Simulation summary

- potassium germanium fluoride (space group P-3m1): DFT-PBEsol low-frequency dielectric constant 7
- Rb3SiTe3 (space group C2/m): DFT-PBEsol low-frequency dielectric constant 9